Calculated properties

compound, space group, theory, result
K₃YU₂Se₆, C2/m, r2SCAN+rVV10, closest Y–Se contact distance 2.90 Å; closest U–Se contact distance 2.96 Å; closest K–Se contact distance 3.27 Å
ScZrNi₄In₂, P-6m2, r²SCAN, Ni–Ni nearest-neighbor distance 2.49 Å; closest Ni–In contact distance 2.57 Å; closest Zr–Ni contact distance 2.69 Å; closest Sc–Ni contact distance 2.73 Å
BaNp(PO₄)₂, C2/c, r2SCAN+U, closest P–O contact distance 1.53 Å; closest Np–O contact distance 2.29 Å; closest Ba–O contact distance 2.74 Å
Pt(NH3)4Cl2·4NH3, P21/c, r2SCAN+rVV10, closest N–H contact distance 1.02 Å; closest Pt–N contact distance 2.05 Å; closest H–Cl contact distance 2.29 Å
K₄ScPu₃O₁₂, I4/m, r2SCAN+U, closest Pu–O contact distance 2.01 Å; closest Sc–O contact distance 2.12 Å; closest K–O contact distance 2.94 Å
Y₅SbAs₄, I4/m, r2SCAN+rVV10, closest Y–As contact distance 2.87 Å; closest Y–Sb contact distance 2.95 Å
Pb₂UO₂(TeO₃)₃, P2₁/c, r²SCAN, closest U–O contact distance 1.82 Å; closest Te–O contact distance 1.87 Å; closest Pb–O contact distance 2.36 Å
GaCr₄Te₈, F-43m, r2SCAN+rVV10, closest Ga–Te contact distance 2.63 Å; closest Cr–Te contact distance 2.69 Å
Fe₂NbBr₈, C2/m, r2SCAN+U+rVV10, closest Fe–Br contact distance 2.33 Å; closest Nb–Br contact distance 2.59 Å
C5H8Cl8N6O4P6, P-1, r2SCAN+rVV10, closest C–H contact distance 1.09 Å; closest C–O contact distance 1.44 Å; C–C nearest-neighbor distance 1.53 Å; closest P–N contact distance 1.58 Å; closest P–O contact distance 1.58 Å; closest P–Cl contact distance 1.99 Å
Li4TlBr5, P3m1, r2SCAN+rVV10, closest Li–Br contact distance 2.51 Å; closest Tl–Br contact distance 3.06 Å
Sr₂CdNpO₆, P2₁/c, r²SCAN, closest Np–O contact distance 2.06 Å; closest Cd–O contact distance 2.29 Å; closest Sr–O contact distance 2.50 Å
Sc₅Zn₂Sn, I4/mcm, r²SCAN, closest Sc–Zn contact distance 2.81 Å; closest Sc–Sn contact distance 3.02 Å
Sn₃Te₂Se, Immm, r2SCAN+rVV10, closest Sn–Se contact distance 3.01 Å; closest Sn–Te contact distance 3.13 Å
Sm₃CuGeS₇, P6₃, r²SCAN, closest Ge–S contact distance 2.18 Å; closest Cu–S contact distance 2.24 Å; closest Sm–S contact distance 2.80 Å
Rb2Cu2MnS4, P42/mcm, r²SCAN, closest Mn–S contact distance 2.25 Å; closest Cu–S contact distance 2.33 Å; closest Rb–S contact distance 3.43 Å
Ba2RhAuN, P4/mmm, r2SCAN+rVV10, closest Rh–N contact distance 1.89 Å; closest Ba–N contact distance 2.84 Å; closest Ba–Au contact distance 3.41 Å
RbClF₂, P6₃/mmc, r²SCAN, closest Cl–F contact distance 1.87 Å; closest Rb–F contact distance 2.83 Å
LiICl₄, P2₁/c, r2SCAN+rVV10, closest Li–Cl contact distance 2.47 Å; closest I–Cl contact distance 2.52 Å
TaFeRhZn, F-43m, r²SCAN, closest Fe–Zn contact distance 2.63 Å; closest Ta–Fe contact distance 2.63 Å; closest Ta–Rh contact distance 2.63 Å
NaLaNiH₆, P3m1, r²SCAN, closest Ni–H contact distance 1.65 Å; closest Na–H contact distance 2.41 Å; closest La–H contact distance 2.47 Å
PbAcAgS₃, P2₁/m, r2SCAN+rVV10, closest Ag–S contact distance 2.59 Å; closest Pb–S contact distance 2.82 Å; closest Ac–S contact distance 3.03 Å
Rb₂NaAlH₆, Fm-3m, r²SCAN, closest Al–H contact distance 1.78 Å; closest Na–H contact distance 2.36 Å; closest Rb–H contact distance 2.94 Å
CdIn₄Sb₄Se, R3m, r2SCAN+rVV10, closest In–Se contact distance 2.63 Å; closest Cd–Sb contact distance 2.77 Å; closest Cd–Se contact distance 2.77 Å; closest In–Sb contact distance 2.80 Å